Computed values

Within r2SCAN meta-GGA, Pd4PtGe in P-6m2 (on the lattice of Co4PtGe) is found to have an average nearest-neighbor distance of 2.423 angstrom and an average first-shell bond length around the Pd site of 2.631 angstrom. ST12 Ge was studied in GFN1-xTB (tight binding), where its calculated minimum direct band gap equals 0.597 eV. Within r2SCAN meta-GGA, Ga₅Al₃Se₈ in #156 (+2% biaxial strain in the (0001) plane) is found to have a calculated minimum direct band gap of 1.231 eV. Within DFT-LDA, a 2D sheet of VTe₂ is found to have a max. atomic spin moment ms of 0.220 Bohr magnetons. Within DFT-LDA, Li₂ClI in #166 (-1.2% biaxial strain in the (10-10) plane) is found to have a strain energy Es of 1.302 meV/atom and a mean in-plane normal stress in the tension-positive convention of -0.770 GPa. Within r2SCAN meta-GGA, HfSiO₄ in #47 (at 5 GPa) is found to have a calculated minimum direct band gap of 2.546 eV. CoNiSn₂ in #58 was studied in BLYP, where its average DOS within approximately ±0.2 eV of the Fermi level equals 0.679 states/eV per atom. Within DFT (PBEsol), ScGaAl₂N₄ in #156 (-1.5% biaxial strain in the (0001) plane) is found to have a cell parameter a of 3.167 angstrom, a c of 10.48 angstrom, a crystallographic density Dx of 4.098 g cm⁻³, an average nearest-neighbor distance of 1.926 angstrom, a smallest first-neighbour distance of scandium of 1.998 angstrom and a maximum first-shell bond length around scandium of 2.139 angstrom. Within revPBE, SrCd2Sb2 in P-3m1 (on the lattice of SrZn2Sb2) is found to have a calculated minimum direct band gap of 0.672 eV. Within SevenNet-l3i5 (machine-learned potential), ScAlO₃ in #161 is found to have a min. optical phonon freq. at Γ (imag. as negative) of 228.4 cm-1. Ni₃PdGe₄ in #6 was studied in SevenNet-0 (machine-learned potential), where its Hill-averaged shear modulus GH equals 27.68 GPa, its Hill Young's modulus EH equals 77.64 GPa, its νH equals 0.403, its aggregate compressional wave velocity VP equals 4.534 km s⁻¹, its polycrystalline transverse sound velocity equals 1.829 km s⁻¹ and its Debye temperature from elastic wave velocities equals 253.6 K. Within DFT (PBE), Sn₂Ge₂SeTe₃ in #8 (-3% uniaxial strain along [001], other dimensions held) is found to have a strain energy Es of 4.072 meV/atom and a uniaxial stress (tension positive) of -1.484 GPa.